Calculated properties

Mo5W (P4/mmm) by GAM (remark: doubtful) → mean density of states in a window of roughly ±0.2 eV centred on E_F 0.545 states/eV per atom
BaMg2Cu2 (Fmmm) by MS0 → computed band gap E_g 0.00 eV